wurtzite Al0.75Y0.25N(0001) film sandwiched between Zr-terminated ZrN(111) electrodes under short-circuit conditions, 8 cation planes thick, ordered alloy with zigzag chains of the rarer cation, rock-salt ZrN strained to fit the film, abrupt single-domain model, planes counted from the interface that the polarization points away from; r²SCAN+rVV10 (remark: not checked against measurements); local density of states at the Fermi energy in cation plane 7 0.0074 per eV per cation; local density of states at the Fermi energy in cation plane 8 0.058 per eV per cation